Relaxed structures from a DFT study of the aqueous cleavage of the Ge-O bond of Ge(GeH3)(OH)2-OGeH3 (a cluster model of germanium's native oxide) by F⁻; 3 further explicit waters

They can include metastable forms and fragments. Learned potentials proposed many of the starting structures.

The reactants' complex (1 F, 3 Ge, 14 H and 6 O atoms, charge -1, singlet), relaxed in B3LYP-D4 in a continuum of water:
24
pbc="F F F"
O 0.953 1.594 -1.551
Ge 1.343 0.023 -0.79
O 1.792 0.285 0.934
Ge 3.096 -1.169 -1.976
O -0.237 -0.864 -0.777
Ge -0.591 -2.488 -0.029
F -0.783 2.942 -0.195
O -2.381 0.212 2.201
O -0.098 1.881 2.092
O -2.369 0.865 -0.453
H 0.285 2.132 -1.025
H 1.116 0.845 1.403
H 3.42 -2.449 -1.193
H 2.573 -1.517 -3.378
H 4.338 -0.269 -2.073
H 0.279 -3.529 -0.754
H -0.256 -2.411 1.469
H -2.089 -2.694 -0.285
H -3.147 0.602 2.649
H -2.498 0.439 1.241
H -0.868 1.299 2.276
H -0.358 2.352 1.253
H -1.854 1.713 -0.382
H -1.665 0.205 -0.656

The products' complex (1 F, 3 Ge, 14 H and 6 O atoms, charge -1, singlet), relaxed in B3LYP-D4 in a continuum of water:
24
pbc="F F F"
O 1.111 -0.902 0.961
Ge 0.584 0.84 1.175
O 1.059 1.508 2.803
Ge -0.983 1.938 -0.33
O -2.887 -1.301 0.854
Ge -2.146 -2.492 -0.297
F -1.021 0.056 2.158
O 2.162 1.491 0.36
O 2.159 1.177 -2.316
O 1.569 -1.523 -1.724
H 0.437 -1.485 1.346
H 0.371 1.264 3.441
H -0.27 3.035 -1.144
H -2.124 2.569 0.488
H -1.569 0.893 -1.294
H -3.295 -3.455 -0.631
H -1.651 -1.744 -1.547
H -0.984 -3.206 0.419
H 1.383 1.664 -2.634
H 2.963 1.103 0.746
H 2.173 1.341 -1.333
H -2.192 -0.781 1.33
H 1.762 -0.621 -2.061
H 1.389 -1.368 -0.769

An intermediate (1 F, 3 Ge, 14 H and 6 O atoms, charge -1, singlet), relaxed in B3LYP-D4 in a continuum of water:
24
pbc="F F F"
O 1.339 -0.491 1.724
Ge -0.402 -0.511 1.142
O -1.491 0.636 2.053
Ge -1.188 -2.222 -0.401
O -0.031 0.85 -0.141
Ge 0.507 2.536 0.252
F -0.738 -1.8 2.605
O 3.153 -0.935 -0.336
O -2.294 1.136 -1.67
O 1.321 -0.037 -2.293
H 1.421 -1.138 2.443
H -1.819 0.178 2.843
H -0.341 -3.492 -0.188
H -2.657 -2.551 -0.07
H -1.091 -1.796 -1.877
H 1.477 2.936 -0.874
H -0.739 3.44 0.255
H 1.203 2.545 1.622
H 0.773 0.284 -1.526
H 2.548 -0.796 0.429
H -2.89 1.656 -1.112
H -1.479 1.022 -1.12
H 0.814 -0.78 -2.655
H 2.603 -0.671 -1.105
